{"compound": "Ag2C4KN4Na", "space_group": "P2/m, #10", "system": "at 6 gigapascals", "method": "r2SCAN", "lowest optical-branch frequency at the BZ center (negative for an imaginary mode) [1/cm]": 26.01}
{"compound": "AlBiTe3", "space_group": "P21/m, #11", "method": "PBEsol", "calculated energy gap [eV]": 0.4}
{"compound": "AgAu2NaSe2", "space_group": "C2/m, #12", "method": "PBEsol", "remark": "doubtful", "electron band mass [m_0]": 0.31}
{"compound": "GaGe2Sb", "space_group": "I-42d, #122", "system": "at 6 gigapascals", "method": "r2SCAN", "a [Å]": 5.752, "unit cell dimension c [Å]": 11.56, "crystal density [g/cm³]": 5.848, "mean nearest-neighbor separation [Å]": 2.448, "shortest Sb–neighbor distance in the first coordination shell [Å]": 2.600, "maximum distance from Sb to its first-shell neighbors [Å]": 2.600}
{"compound": "Cd3Pt2", "space_group": "P-3m1, #164", "method": "PET-OMat-S (machine-learned potential)", "lowest optical-branch frequency at the BZ center (negative for an imaginary mode) [1/cm]": 60.29}
{"compound": "AsIrS", "space_group": "Pca21, #29", "method": "PBEsol", "remark": "doubtful", "mh* (harmonic average over directions) [m_0]": 0.597}
{"compound": "Sc2TeSe", "space_group": "P-6m2", "method": "r2SCAN", "mean atomic volume [Å3/atom]": 23}
{"compound": "SnBeSe2", "space_group": "P63mc", "method": "r²SCAN+rVV10", "mean atomic volume [Å3/atom]": 23}